Simulation summary

Within r²SCAN+rVV10, a freestanding ZrO<sub>2</sub> membrane with (101) faces and 5 cation layers, derived from the monoclinic P21/c polymorph (uncovered surfaces) (remark: not checked against measurements) is found to have a mean cation–anion bond length in cation layer 1 (numbered from the surface, average of the two faces) of 2.038 Å, a mean cation–anion bond length in cation layer 2 (numbered from the surface, average of the two faces) of 2.117 Å and a mean cation–anion bond length in cation layer 3 (numbered from the surface, average of the two faces) of 2.147 Å.
Within r²SCAN+rVV10, a freestanding HfO<sub>2</sub> membrane with (010) faces and 6 cation layers, derived from the monoclinic P21/c polymorph (with 2 adsorbed HF per face in a 26 Å² surface unit cell) (remark: not checked against measurements) is found to have a mean cation–anion bond length in cation layer 1 (numbered from the surface, average of the two faces) of 2.101 Å, a mean cation–anion bond length in cation layer 2 (numbered from the surface, average of the two faces) of 2.126 Å and a mean cation–anion bond length in cation layer 3 (numbered from the surface, average of the two faces) of 2.124 Å.
Within r²SCAN+rVV10, a freestanding Hf<sub>0.5</sub>Zr<sub>0.5</sub>O<sub>2</sub> membrane with (101) faces and 2 cation layers, derived from the tetragonal P42/nmc polymorph (3.6 x 3.6 x 5.2 Å reference cell for hkl, interleaved Hf and Zr planes, uncovered surfaces) (remark: not checked against measurements) is found to have a mean nearest-neighbor cation–anion distance in cation layer 1 from the face with higher E<sub>vac</sub> of 2.166 Å and a mean nearest-neighbor cation–anion distance in cation layer 2 from the face with higher E<sub>vac</sub> of 2.167 Å.